{"compound": "ZnTiN2", "space_group": "Pmc21", "method": "hybrid DFT (HSE06)", "calculated band gap [eV]": 3.45}
{"compound": "InZn₂AsN₄", "space_group": "I4̄2m", "method": "DFT (r2SCAN)", "bulk modulus [GPa]": 165}
{"compound": "MgAg₂O₂", "space_group": "P4₁2₁2", "method": "r2SCAN+rVV10", "volume [Å³/atom]": 14.1}
{"compound": "RuNb₃", "space_group": "Pm3̄n", "method": "DFT (r2SCAN)", "volume [Å³/atom]": 17.0}
{"compound": "CoSiO₄", "space_group": "I4̄", "method": "DFT (r2SCAN)", "formation energy [eV/atom]": -1.79}
{"compound": "Mo₂O₅", "space_group": "Pmmn", "method": "hybrid DFT (HSE06)", "mean altermagnetic splitting in HSE06 [eV]": 0.003}
{"compound": "Mo₂Nb₃C", "space_group": "C2/m", "method": "DFT (r2SCAN)", "energy above competing phases [meV/atom]": 36, "states at Fermi level [per eV per atom]": 0.39}
{"compound": "CuVSi₂", "space_group": "P2₁/m", "method": "DFT (r2SCAN)", "largest atomic moment [μB]": 1.13, "magnetisation [T]": 0.00, "size of the spin polarisation at Fermi level [%]": 0.00, "lead of parallel spins over the best other order [meV per magnetic atom]": -41}
{"compound": "Ni₄MgS₅", "space_group": "I4̄", "method": "r2SCAN+rVV10", "density [g/cm³]": 3.99, "energy above competing phases [meV/atom]": 140, "cohesive energy [eV/atom]": 4.29}
{"compound": "CsZr3F13", "space_group": "P63mc", "method": "DFT (r2SCAN)", "volume [Å³/atom]": 15.4}
{"compound": "Mo3Ge2", "space_group": "I4/mmm", "method": "DFT (r2SCAN)", "volume [Å³/atom]": 15.3}
{"compound": "AlZnPO", "space_group": "P2", "system": "spin-restricted", "method": "r2SCAN+rVV10", "volume [Å³/atom]": 15.1}
{"compound": "Co₅Mo₆Si₇(110) slab", "space_group": "C2/m", "system": "spin-restricted", "method": "DFT (r2SCAN)", "surface energy [J/m2]": 2.57}
{"compound": "Be₂CaP₂(011̄1) slab", "space_group": "P3̄m1", "method": "DFT (r2SCAN)", "surface energy [J/m2]": 0.53}
{"compound": "Sn2Si", "space_group": "P21/c", "method": "DFT (r2SCAN)", "formation energy [eV/atom]": 0.04}
{"compound": "TlTeF₅", "space_group": "Pnma", "method": "r2SCAN+rVV10", "shear modulus [GPa]": 10, "Young's modulus [GPa]": 27}
{"compound": "NbNi₃O₆", "space_group": "P1̄", "method": "r2SCAN+U", "formation energy [eV/atom]": -1.79}
{"compound": "TaRuO₅", "space_group": "P2/m", "method": "r2SCAN+rVV10", "density [g/cm³]": 6.53, "energy above competing phases [meV/atom]": 117, "cohesive energy [eV/atom]": 6.17}
{"compound": "Tl5Y3S12", "space_group": "C2", "method": "hybrid DFT (HSE06)", "calculated least direct gap [eV]": 1.04}
{"compound": "Mn₈V₂Nb₃Sc₂", "space_group": "I4̄", "method": "DFT (r2SCAN)", "net magnetic moment [μB/atom]": 0.00}
{"compound": "NbTi₂O₅", "space_group": "Pmn2₁", "system": "spin-restricted", "method": "r2SCAN+U", "volume [Å³/atom]": 10.9}
{"compound": "Ca3Zn2S5", "space_group": "Pmn21", "method": "DFT (r2SCAN)", "lowest optical vibration at Γ [cm⁻¹]": 26, "highest vibration at Γ, without the longitudinal shift [cm⁻¹]": 373}
{"compound": "CoSi(010) slab", "space_group": "P2₁/c", "system": "spin-restricted", "method": "DFT (r2SCAN)", "surface energy [J/m2]": 1.97}
{"compound": "In₂Mg₂Te₅", "space_group": "P6₃/mmc", "system": "spin-restricted", "method": "r2SCAN+rVV10", "formation energy [eV/atom]": -0.69}
{"compound": "NbPtLaO₆", "space_group": "P2₁/c", "method": "hybrid DFT (HSE06)", "calculated band gap [eV]": 3.07}
{"compound": "AgCsF₃", "space_group": "I4/mcm", "method": "DFT (r2SCAN)", "largest atomic moment [μB]": 0.42, "magnetisation [T]": 0.00, "lead of parallel spins over the best other order [meV per magnetic atom]": -26}
{"compound": "TiMo2In", "space_group": "F-43m", "method": "DFT (r2SCAN)", "density [g/cm³]": 8.75, "cohesive energy [eV/atom]": 4.54, "states at Fermi level [per eV per atom]": 1.027}
{"compound": "RuInSr₃O₆", "space_group": "R3̄c", "method": "DFT (r2SCAN)", "remark": "the magnetic order is undecided", "net magnetic moment [μB/atom]": 0.09}
{"compound": "GaSbPo₂(112̄3) slab", "space_group": "R3̄m", "method": "r2SCAN+D4", "work function [eV]": 4.12}
{"compound": "FeCs₃I₃Br₂F", "space_group": "Pc", "method": "r2SCAN+U", "volume [Å³/atom]": 41.0}
{"compound": "TiCa₄O₅", "space_group": "Cmcm", "method": "r2SCAN+U", "calculated band gap [eV]": 1.46}
{"compound": "Sn₂MgY₃", "space_group": "P6̄2m", "method": "DFT (r2SCAN)", "largest atomic moment [μB]": 0.46, "magnetisation [T]": 0.21, "size of the spin polarisation at Fermi level [%]": 65, "lead of parallel spins over the best other order [meV per magnetic atom]": 17}